Compound  Symmetry  System  Functional  Remark  Isotropic part of the ⁷⁵As hyperfine interaction [MHz]  ⁷⁵As anisotropic hyperfine constant b (A∥ = a + 2b) [MHz]
zincblende gallium monoarsenide  F$\bar{4}$3m, #216  $\mathrm{B_{Ga}}$-$\mathrm{Va_{Ga}}$ complex, charge 0, spin 3/2, about Cs symmetry, nucleus: As with 1 B at 2.16 Å and 3 Ga at 2.49 Å, 3.47 Å from the atom with the most spin  PBEsol on HSE06 geometries  the ground state is unsure; not a gapped ground state in this method; the isotropic part lacks core polarization; in a test radical the isotropic part was over 25% off the all-electron value  22.6  4.73
wurtzite gallium mononitride  -  $\mathrm{As_{N}}$-$\mathrm{Be_{Ga}}$ complex, charge 0, spin 1/2, about Cs symmetry, nucleus: As with 1 Be at 2.28 Å and 3 Ga at 2.29 to 2.30 Å, part of the defect and with the most spin  PBEsol on HSE06 geometries  the isotropic part lacks core polarization; in a test radical the isotropic part was over 25% off the all-electron value  175  161